Computed values

Pb$_5$SrTe$_6$ (C2/m) (+4.5% biaxial strain in the (010) plane) was studied in DFT (r2SCAN) (remark: without LO-TO splitting), where its ω$_{max}$(Γ) equals 116 cm-1. Within DFT (PBEsol), ordered Mg$_{0.5}$Zn$_{0.5}$S$_{0.25}$Te$_{0.75}$ (Pmm2) (+1% uniaxial strain along [100]) (remark: without LO-TO splitting) is found to have an ω$_{max}$(Γ) of 336 cm-1. Within DFT (r2SCAN), BiSb$_3$O$_8$ (C2) (+2% biaxial strain in the (001) plane) (remark: without LO-TO splitting) is found to have an ω$_{max}$(Γ) of 771 cm-1. ScNi (Cmcm) was studied in DFT (PBEsol) (remark: without LO-TO splitting), where its ω$_{max}$(Γ) equals 247 cm-1.